Simulation summary

Crystal & Symmetry & System & Functional & Result \\
\hline
InAlN2 & P-4m2 & at 1.5 GPa & PBEsol & change in volume -0.877 % \\
Sc3InYN5 & Imm2 & - & r2SCAN & density 5.514 g/cm³; mean distance to the nearest neighbour 2.270 Å; lattice constant a 3.263 Å; lattice constant b 4.625 Å; lattice constant c 16.31 Å; mean distance from the Y site to its 6 nearest neighbours 2.362 Å \\